Calculated properties

- AgPtPd$_2$ (P4/mmm): GGA-PBEsol Debye temperature Θ$_D$ from the average sound velocity 275.5 K
- CsRbNa2Se2 (P4mm): GGA-PBEsol Debye temperature Θ$_D$ from the average sound velocity 174.0 K
- PbAuNaTe$_2$ (P2/c): GGA-PBEsol Debye temperature Θ$_D$ from the average sound velocity 121.7 K
- La$_2$AsS (P4/mmm): HISS Debye temperature Θ$_D$ from the average sound velocity 317.1 K
- GaAg$_2$ScS$_4$ (I$\bar{4}$): HSE12s Debye temperature Θ$_D$ from the average sound velocity 231.1 K
- Cu$_2$GeS$_2$Se (Imm2): GGA-PBEsol Debye temperature Θ$_D$ from the average sound velocity 323.4 K
- Zn$_2$CdMgO$_4$ (Pmm2): r2SCAN+rVV10 Debye temperature Θ$_D$ from the average sound velocity 357.5 K
- MgCdZn2S4 (R3m): GGA-PBEsol Debye temperature Θ$_D$ from the average sound velocity 297.8 K
- TlMnF6 (R-3): GGA-PBEsol Debye temperature Θ$_D$ from the average sound velocity 189.0 K
- Ca2N2S (C2/c): GGA-PBEsol Debye temperature Θ$_D$ from the average sound velocity 446.2 K
- MoNi2Al (P4/mmm): r²SCAN Debye temperature Θ$_D$ from the average sound velocity 501.9 K
- AlAgSiS$_4$ (I$\bar{4}$): GGA-PBEsol Debye temperature Θ$_D$ from the average sound velocity 320.8 K
- Al2ZrTi (P4mm): GGA-PBEsol Debye temperature Θ$_D$ from the average sound velocity 366.2 K
- Hf2TiMoN4 (P2/m): GGA-PBEsol Debye temperature Θ$_D$ from the average sound velocity 601.2 K
- AlPt$_2$Pd$_2$ (C2/m): r²SCAN Debye temperature Θ$_D$ from the average sound velocity 251.2 K
- TiGeTe$_4$ (P2$_1$2$_1$2): MACE-MPA-0 (machine-learned potential) Debye temperature Θ$_D$ from the average sound velocity 164.6 K
- Ba$_4$SSe$_3$ (R$\bar{3}$m): GGA-PBEsol Debye temperature Θ$_D$ from the average sound velocity 221.9 K
- Al$_2$B$_2$N$_2$SbAs (Cm): GGA-PBEsol Debye temperature Θ$_D$ from the average sound velocity 589.4 K
- IrTiSi (Pnma): GGA-PBEsol Debye temperature Θ$_D$ from the average sound velocity 446.8 K
- HgZn3Te4 (Cm): PET-OMAD-S (machine-learned potential) Debye temperature Θ$_D$ from the average sound velocity 185.7 K
- NiMoZrSi$_3$ (Amm2): HSE06 Debye temperature Θ$_D$ from the average sound velocity 487.2 K
- Ga$_3$CuP$_2$Se$_2$ (P$\bar{4}$m2): r²SCAN Debye temperature Θ$_D$ from the average sound velocity 353.4 K
- Ti$_2$WZrSi$_4$ (Pm): GGA-PBEsol Debye temperature Θ$_D$ from the average sound velocity 511.5 K
- BiAu$_2$In (Pmmn): GGA-PBEsol Debye temperature Θ$_D$ from the average sound velocity 142.2 K
- AlCo$_2$Si (Fm$\bar{3}$m): GGA-PBEsol Debye temperature Θ$_D$ from the average sound velocity 617.1 K
- KCaClBr2 (Cmcm): GGA-PBEsol Debye temperature Θ$_D$ from the average sound velocity 203.0 K
- Al$_2$AgS$_3$I (Cm): GGA-PBEsol Debye temperature Θ$_D$ from the average sound velocity 253.2 K
- Pt$_2$CaSrGe$_6$ (Amm2): GGA-PBEsol Debye temperature Θ$_D$ from the average sound velocity 248.1 K
- Ge$_7$C (Cm): SevenNet-0 (machine-learned potential) (remark: doubtful: it relaxed to a cell whose proportions differ from the given one's by over 8%) Debye temperature Θ$_D$ from the average sound velocity 226.2 K
- CdLiPTe$_4$ (I$\bar{4}$): optB88-vdW Debye temperature Θ$_D$ from the average sound velocity 140.9 K
- Al$_3$As$_2$Sb (Cmc2$_1$): PET-OMAD-S (machine-learned potential) Debye temperature Θ$_D$ from the average sound velocity 320.5 K
- RbCsTe (P4$_2$/mmc): PET-OMAD-S (machine-learned potential) Debye temperature Θ$_D$ from the average sound velocity 98.90 K